According to r2SCAN meta-GGA, the 197Au Mössbauer spectrum of LaMgAuGe2 in I-4m2 has a quadrupole splitting (Au) of -0.39 mm/s, a field gradient Vzz (Au) of -3.68 ×10²¹ V/m² and a field gradient's asymmetry (Au) of 0.00. At the r2SCAN meta-GGA level, the 197Au Mössbauer spectrum of Ba8PdAu2P in P2/m shows a quadrupole splitting (Au) of -0.94 mm/s, a field gradient Vzz (Au) of -7.95 ×10²¹ V/m² and a field gradient's asymmetry (Au) of 0.86.